At the PET-MAD-S 1.6+D3(BJ) (machine-learned potential) level, ordered WSe1.25Te0.75 [P3m1, #156] shows a formation energy per atom of -0.39 eV per atom.

At the PBEsol level, MnPdGe(10-10) [P-62m, #189] (4.1 Å thick) shows a surface formation energy of 1.55 J m⁻².